Computed values

r2SCAN meta-GGA predicts that Nb7S8 (P3m1) has a cell volume per atom of 16.9 Å3/atom.